DFT results

Task: estimate the GGA-PBE result for CuTaW2S6 in P63/mcm.
Answer: net moment 0.00 μB/atom